tetragonal Ag9ZnAl2 (P4/mmm) / r2SCAN (remark: doubtful: the k-mesh, or the interpolation on it, may be too coarse) / lattice constant a: 4.095 Å / c lattice constant: 11.88 Å
tetragonal Ti4NbGa3 (I4/mcm) / r2SCAN+D3(BJ)-ATM (remark: doubtful: it includes the strain energy of another functional's geometry) / formation energy: -0.50 eV per atom
CdS (P42/mnm), (110) surface, 7.5 Å film / PBEsol / surface energy: 1.17 J/m²
trigonal Ge3Si2C (P3m1), point defect Ga_Si (site 1 of 2), 1 of 18 replaced / r2SCAN / lattice constant a: 3.711 Å / c lattice constant: 9.210 Å / avg. dopant–NN distance (4 neighbors): 2.332 Å / lattice volume change on a per-atom basis: 0.036 %
orthorhombic NiAlO4 (Pmmm) / BEEF-vdW / magnetic moment per atom: 0.22 μB/atom
Cd2SeTe (P4/nmm), (100) surface, 6.3 Å film / PBEsol / average DOS within approximately ±0.2 eV of the Fermi level: 0.374 states/eV per atom
tetragonal Ti5Te4 (I4/m), (110)-oriented surface, 21.4 Å thin film / r2SCAN+SOC (remark: doubtful: it includes the strain energy of another functional's geometry) / surface energy: 0.41 J/m²
rhombohedral Hf6NO (R-3) / SevenNet-l3i5 (machine-learned potential) / bulk modulus B: 146 GPa
orthorhombic InGa4N5 (Imm2), point defect C_N (next to 2 Ga and 2 In), 1 of 15 replaced / r2SCAN / substitutional energy: 3.20 eV
AuAgCuIn (P3m1), (11-20) surface, 7.5 Å film / HSE06 / E_vac − EF: 4.27 eV
orthorhombic InGaN2 (Pmc21), (100)-oriented surface, 8.3 Å thin film / HSE06 / electron affinity: 4.24 eV
orthorhombic Zn2TiO4 (Imma), point defect Ga_Zn (4-fold site), 1 of 8 replaced / PBE0-1/3 (remark: doubtful) / M_tot per cell: 0.500 Bohr magnetons / largest local spin magnetic moment μ_spin: 0.122 Bohr magnetons
trigonal Sn2Ge2S3Se5 (P3m1), neutral point defect S_Sn (next to 3 S and 3 Se), 36-atom cell, chemical potentials of the pure elements / LDA / energy of formation: 1.64 eV
rhombohedral LiYPo2 (R-3m), (11-20)-oriented surface, 13.1 Å thin film / HSE12 / calculated Eg: 1.88 eV
orthorhombic Hf2B3 (Cmcm), (100)-oriented surface, 5.2 Å thin film / PBEsol / calculated Eg: 0.00 eV
RuO2 (P42/mnm), Er substituting for Ru, 1 in 8 / PBEsol / substitutional energy: -4.99 eV
trigonal InSiTe3 (P-31m), two-dimensional structure, layer count 2 / PBEsol+D3(BJ) / ionization energy: 5.03 eV
Sr3Pd2Ge4, thin (110)-oriented layer, ~8 Å thick, indexed on the ordered crystal's axes / r2SCAN / average DOS within approximately ±0.2 eV of the Fermi level: 0.587 states/eV per atom
MgLa2SiO6 (R-3), Cu substituting for Mg, 1 in 7 / r2SCAN / M_tot per cell: 1 Bohr magnetons / largest local spin magnetic moment μ_spin: 0.693 Bohr magnetons
monoclinic Pd2SeS3 (P21), neutral point defect V_Pd (next to 2 S and 2 Se), supercell of 24 atoms / r2SCAN / mean outward NN displacement Δr around the defect: -0.010 Å / largest atomic shift in the host crystal: 0.163 Å
B1 PuTe, (110)-oriented surface, 8.7 Å thin film / LDA / average DOS within approximately ±0.2 eV of the Fermi level: 4.655 states/eV per atom / spin polarisation near the Fermi level: 94.16 % / largest local spin magnetic moment μ_spin: 5.351 Bohr magnetons
CN (Pnnm), B substituting for N, 1 in 16 / DSH / calculated maximum bandgap in the neighbourhood of the Fermi energy: 3.199 eV / calculated E_gap (HOMO-LUMO): 3.199 eV
Rh2Co, thin (0001)-oriented layer, ~13 Å thick ({111} of the parent cubic lattice), outermost Rh replaced by Ir / r2SCAN / E_vac − EF: 5.57 eV
A15 Ti3Au, point defect Nb_Au, 1 of 8 replaced / OFR2 / average DOS within approximately ±0.4 eV of the Fermi level: 1.230 states/eV per atom